| formula | space group | case | lab value | functional | remark | result |
|---|---|---|---|---|---|---|
| Al2PAs | R3m | neutral Al vacancy (next to 1 As and 3 P), 28-atom cell, from the pure elements | - | PBE+D3(BJ) | doubtful: it includes the strain energy of another functional's geometry | formation energy E_f 5.06 eV |
| ordered Ta0.25Nb0.75N | P-6m2 | substitutional Mo impurity at the Ta site, 1 in every 4 substituted | - | DFT (PBE) | - | density of states within about 0.4 eV of the Fermi energy 0.102 states/eV per atom |
| bcc Fe(001) surface | Im-3m | thickness t = 9.9 Å | Fe (Im-3m): mean surface energy = 1.95 J/m² | PBE+rVV10L | doubtful: it includes the strain energy of another functional's geometry | surface energy per unit area 2.92 J/m2 |
| NiSnBr6 | R3 | atomically thin sheet, 1 monolayer | - | DFT (PBEsol) | - | valence band maximum below the vacuum level 6.36 eV |
| monoclinic ZrO2 | P21/c | Ta substituting for Zr, 25% Ta | undoped ZrO2 (monoclinic, P21/c): band gap = 5.83 eV (direct) | hybrid DFT (HSE06) | - | calculated largest Eg near the Fermi energy 3.898 eV; calculated ε(lowest unoccupied) − ε(highest occupied) 0.603 eV; net spin magnetisation per cell 1 Bohr magnetons; maximum site-projected spin moment 0.306 Bohr magnetons |
| PdNiSi2(001) surface | P21/m | thickness t = 11.8 Å | - | DFT (PBE) | - | workfunction 4.57 eV |
| LuReNiAl | F-43m | neutral Ni-on-Lu antisite defect, supercell of 32 atoms | - | DFT (PBEsol) | - | density of states within about 0.4 eV of the Fermi energy 0.816 states/eV per atom |
| B2 TaMo | - | - | - | DFT (r2SCAN) | - | aggregate shear-wave velocity VS 2.325 km/s; Debye temperature from elastic constants 305.2 K |
| ordered GeS0.2Te0.8(010) surface | Cm | thickness t = 6.2 Å | - | DFT (PBE) | - | valence band maximum below the vacuum level 4.97 eV |
| Ta5NbN6 | Pm | neutral Nb-on-Ta antisite defect (site 4 of 5), 24-atom cell, μi = μi(pure element) | - | PET-OMat-S (machine-learned potential) | - | formation energy E_f 0.27 eV |
| rhombohedral MoS2 | - | atomically thin sheet, number of layers: 4 | MoS2 (P63/mmc): electron affinity = 4 eV | HSE06@PBE | doubtful | electron affinity 3.84 eV |
| TaSn3Se8 | C2/m | atomically thin sheet, 1 monolayer | - | SevenNet-l3i5 (machine-learned potential) | doubtful: it includes the strain energy of another functional's geometry | formation enthalpy -0.48 eV atom⁻¹ |
| ordered Ge0.25Si0.75O2 | C2 | neutral Si vacancy (site 2 of 2), supercell of 24 atoms | - | PBE+D3(BJ) | - | net spin magnetisation per cell 4 Bohr magnetons; maximum site-projected spin moment 0.586 Bohr magnetons |
| Lu | P63/mmc | (0001) surface, 8.0 Å film | Lu (P63/mmc): work function = 3.15 eV | DFT-LDA | - | workfunction 3.60 eV |
| ordered Cd0.25Zn0.75Se0.75Te0.25 | Cm | - | - | SevenNet-0 (machine-learned potential) | - | G_Hill 15.22 GPa; Hill Young's modulus EH 41.24 GPa; νH 0.355 |
| ordered Sn1.5Ge1.5N4 | R-3m | neutral interstitial N, supercell of 28 atoms | - | DFT (PBEsol) | doubtful | net spin magnetisation per cell 0.154 Bohr magnetons; maximum site-projected spin moment 0.050 Bohr magnetons |